Simulation summary

PET-OMat-S (machine-learned potential) run on Pb2Si3 (C2/m) finished: bulk modulus = 49 GPa